{"compound": "K2TaNbO6 (potassium tantalum niobium oxide)", "space_group": "P4/mmm", "system": "+1.8% shear strain between [001] and [100]", "method": "DFT (PBEsol)", "remark": "doubtful", "mean electron effective mass [electron masses]": 0.39}
{"compound": "YSc2Al2N5 (yttrium scandium aluminum nitride)", "space_group": "R-3m", "system": "R3m order with 40% unlike pairs", "method": "DFT (PBEsol)", "theoretical band gap [eV]": 0.32}
{"compound": "Pb2HfTiO6", "space_group": "I4/m", "system": "-1.5% biaxial strain in the (001) plane", "method": "PET-OMat-S (machine-learned potential)", "energy relative to the unstrained cell [meV/atom]": 5.234, "mean in-plane stress, positive in tension [GPa]": -4.259}
{"compound": "Zr3Si3N8", "space_group": "R3", "method": "PET-OMat-S+D3(BJ) (machine-learned potential)", "formation energy [eV per atom]": -1.27}